We ran band alignment in G0W0 (on r²SCAN's bands) on IrSnSe (001) (P2$_1$/c) (remark: about 0.4 eV more on a face of like energy) and found that its lower of the electron and hole barriers from InP (G0W0) is -0.72 eV.
When GaBiO$_3$ (010) (Pcca) is calculated with band alignment in G0W0 (on r²SCAN's bands) (remark: about 0.9 eV more on a face of like energy), the lower of the electron and hole barriers from InP (G0W0) is -0.11 eV.